Computed values

Crystal & Space group & Case & Theory & Electronic DOS in a window of about ±0.4 eV centered on the Fermi energy [states/eV per atom] \\
\hline
Ba$_2$TaSnO$_6$ & P4/mmm & hydrogen atom occupying an oxygen lattice site (H$_\text{O}$) (next to 2 Ta), 8.33% H & PBEsol & 0.140 \\